formula & symmetry & system & experimental value & theory & remark & result \\
\hline
pseudobrookite TiFe$_2$O$_5$ & - & start: r²SCAN & band gap 2.2 eV & G₀W₀@r²SCAN & - & r2SCAN+G0W0 band gap 2.84 eV; minimum spin-conserving direct band gap (r2SCAN+G0W0) 2.86 eV; energy separation between spin-up and spin-down conduction band edges from one-shot GW on r2SCAN 0.00 eV; quasiparticle spin splitting of the VB edge in r²SCAN-based G_0W_0 0.00 eV \\
Y5Pb4 & Cmce & (010) surface & - & DFT-r2SCAN & - & γ$_{surf}$ 1.02 J/m2 \\
KNb4Sb5O18 & Cm & - & - & r²SCAN+rVV10 & - & net magnetic moment μ 0.00 μ_B/atom \\
LaGe$_2$(010) surface & No. 65 & - & - & DFT-r2SCAN & on (010), O next to La, H to Ge and La & activation barrier E$_a$ for H$_2$O(ads) dissociation calculated with the r2SCAN functional 0.51 eV; H$_2$O dissociation TS energy (r2SCAN) -0.456 eV \\